HSE06 gives O vacancy with added N near the amorphous SiO2/amorphous InGaZnO4 interface (depth in a-InGaZnO4 = 2.2 Å, relative to interface 1) (remark: one site in one model; a lower structure may be missing; a nearby site is lower; a lower state of another sort isn't counted; includes a wider rearrangement of the stack; an unsure charge correction; not checked against measurements) a ΔE of the passivation reaction with N2 molecules as reference, E_F = midgap of a-InGaZnO4 (ΔE < 0 exothermic) of 1.84 eV and an energy change on passivation from NH3, evolving 3/2 H2, with the Fermi level at midgap of amorphous InGaZnO4 (exothermic < 0) of 2.95 eV. HISS predicts that O vacancy with added N near the amorphous HfO2/amorphous In3GaZn2O8 interface (depth in a-In3GaZn2O8 = 6.4 Å, relative to interface 1) (remark: one site in one model; a lower structure may be missing; includes a wider rearrangement of the stack; not checked against measurements) has a ΔE of the passivation reaction with N2 molecules as reference, E_F = midgap of a-In3GaZn2O8 (ΔE < 0 exothermic) of 3.26 eV and an energy change on passivation from NH3, evolving 3/2 H2, with the Fermi level at midgap of amorphous In3GaZn2O8 (exothermic < 0) of 4.49 eV. HISS gives V_O + N near the interface of a-Al2O3 on bixbyite In2O3(001) (7.3 Å away from interface 1, within the bixbyite In2O3) (remark: one site in one model; not checked against measurements) a defect passivation energy for atom exchange with N2 molecules at a mid-gap Fermi level in bixbyite-type In2O3 (negative when exothermic) of 3.20 eV and a passivation reaction energy (negative if exothermic) from NH3, releasing 3/2 H2 (Fermi level at mid-gap of bixbyite In2O3) of 4.43 eV. HSE06 gives O vacancy with added N near the amorphous Al2O3/amorphous InGaZnO4 interface (depth in a-InGaZnO4 = 0.2 Å, relative to interface 1) (remark: one site in one model; a lower structure may be missing; includes a wider rearrangement of the stack; not checked against measurements) a ΔE of the passivation reaction with N2 molecules as reference, E_F = midgap of a-InGaZnO4 (ΔE < 0 exothermic) of 0.92 eV and an energy change on passivation from NH3, evolving 3/2 H2, with the Fermi level at midgap of amorphous InGaZnO4 (exothermic < 0) of 2.03 eV. HISS predicts that O vacancy with added N near the amorphous Al2O3/amorphous In3GaZn2O8 interface (depth in a-In3GaZn2O8 = 2.6 Å, relative to interface 1) (remark: one site in one model; the defect moves or rebonds away from this site; a lower structure may be missing; includes a wider rearrangement of the stack; not checked against measurements) has a ΔE of the passivation reaction with N2 molecules as reference, E_F = midgap of a-In3GaZn2O8 (ΔE < 0 exothermic) of 2.47 eV and an energy change on passivation from NH3, evolving 3/2 H2, with the Fermi level at midgap of amorphous In3GaZn2O8 (exothermic < 0) of 3.69 eV. HISS gives O vacancy with added N near the amorphous Al2O3/amorphous InGaZn4O7 interface (depth in a-Al2O3 = 0.1 Å, relative to interface 1) (remark: one site in one model; a nearby site is lower; a lower state of another sort isn't counted; a lower structure may be missing; includes a wider rearrangement of the stack; not checked against measurements) a ΔE of the passivation reaction with N2 molecules as reference, E_F = midgap of a-InGaZn4O7 (ΔE < 0 exothermic) of 2.08 eV and an energy change on passivation from NH3, evolving 3/2 H2, with the Fermi level at midgap of amorphous InGaZn4O7 (exothermic < 0) of 3.30 eV. r²SCAN gives O vacancy with added N near the amorphous HfO2/amorphous In2O3 interface (depth in a-In2O3 = 2.4 Å, relative to interface 1) (remark: one site in one model; a lower structure may be missing; includes a wider rearrangement of the stack; not checked against measurements) a ΔE of the passivation reaction with N2 molecules as reference, E_F = midgap of a-In2O3 (ΔE < 0 exothermic) of 2.02 eV and an energy change on passivation from NH3, evolving 3/2 H2, with the Fermi level at midgap of amorphous In2O3 (exothermic < 0) of 3.01 eV.